Relaxed structures from a DFT study of the reaction SiH4* + Cl* → SiH3* + HCl* on Si-terminated PtSi(011) (axes b < a < c) precovered with 6.3 Cl per nm²

They can include metastable forms and reference structures, such as a clean host or a free molecule. Learned potentials proposed many of the starting structures, and made any amorphous part.

A slab (Cl10Pt48Si48), relaxed in rev-vdW-DF2 with the first 48 atoms held:
106
Lattice="13.2958 0 0 -5.9615 11.8844 0 0 0 25" pbc="T T F"
Si 6.135 1.099 6
Si 12.101 1.52 6
Si 1.321 4.07 6
Si 7.286 4.491 6
Si -3.494 7.041 6
Si 2.472 7.462 6
Si 4.988 10.012 6
Si -2.342 10.433 6
Pt 3.877 0.831 6.859
Pt 8.06 2.352 6.859
Pt -0.938 3.802 6.859
Pt 3.245 5.323 6.859
Pt 7.544 6.773 6.859
Pt -1.569 8.294 6.859
Pt 2.729 9.744 6.859
Pt 6.912 11.265 6.859
Pt 10.164 0.376 7.21
Pt 1.167 1.826 7.21
Pt 5.35 3.347 7.21
Pt 9.648 4.797 7.21
Pt 0.535 6.318 7.21
Pt 4.834 7.768 7.21
Pt -4.279 9.289 7.21
Pt 0.019 10.739 7.21
Si 7.906 0.108 8.069
Si 10.422 2.658 8.069
Si 3.091 3.079 8.069
Si 5.607 5.629 8.069
Si -1.723 6.051 8.069
Si 0.793 8.601 8.069
Si 6.758 9.022 8.069
Si -4.021 11.572 8.069
Si 4.608 0.151 9.099
Si 7.124 2.701 9.099
Si -0.206 3.122 9.099
Si 2.31 5.672 9.099
Si 8.275 6.093 9.099
Si -2.505 8.643 9.099
Si 3.461 9.065 9.099
Si 5.977 11.615 9.099
Pt 0.567 0.984 9.958
Pt 4.866 2.433 9.958
Pt 9.049 3.955 9.958
Pt 0.051 5.405 9.958
Pt 4.234 6.926 9.958
Pt 8.533 8.376 9.958
Pt -0.58 9.897 9.958
Pt 3.719 11.347 9.958
Pt 6.939 0.468 10.27
Pt 11.186 1.974 10.284
Pt 2.141 3.443 10.279
Pt 6.352 4.942 10.264
Pt -2.679 6.413 10.262
Pt 1.534 7.897 10.3
Pt 5.797 9.382 10.299
Pt -3.263 10.867 10.264
Si 2.861 1.292 11.082
Si 8.939 1.649 11.077
Si -1.928 4.273 11.133
Si 4.107 4.645 11.121
Si 6.514 7.235 11.104
Si -0.705 7.58 11.102
Si 1.705 10.213 11.083
Si 7.789 10.569 11.089
Si 7.982 4.149 12.235
Si 0.741 4.589 12.235
Si 3.204 7.164 12.228
Si -0.447 1.244 12.295
Si 5.531 1.563 12.277
Si 9.198 7.575 12.262
Si -1.607 10.131 12.299
Si 4.39 10.554 12.282
Pt 5.649 3.845 12.893
Pt 9.946 5.292 12.893
Pt -3.956 9.89 13.042
Pt 10.526 0.983 13.074
Pt 1.554 2.412 13.058
Pt 0.872 6.853 13.124
Pt 5.173 8.33 13.12
Pt 0.406 11.28 13.06
Pt 3.562 0.419 13.175
Pt 7.841 1.87 13.163
Pt 7.26 6.411 13.164
Pt -1.776 7.875 13.162
Pt 2.443 9.341 13.164
Pt 6.678 10.835 13.177
Pt -1.194 3.448 13.277
Pt 3.058 4.941 13.272
Si 1.298 0.176 14.113
Si 3.806 2.75 14.103
Si 9.805 3.149 14.094
Si 7.446 8.682 14.106
Si 0.181 9.046 14.117
Si 2.671 11.632 14.113
Si -0.505 5.43 14.515
Si 4.546 6.447 14.498
Cl 6.215 5.516 15.535
Cl -2.092 6.521 15.527
Cl 0.895 0.404 16.123
Cl 4.219 2.444 16.104
Cl 9.304 3.392 16.088
Cl 7.866 8.512 16.124
Cl -0.117 9.31 16.142
Cl 3.058 11.358 16.12
Cl 0.534 4.748 16.182
Cl 3.491 7.147 16.15
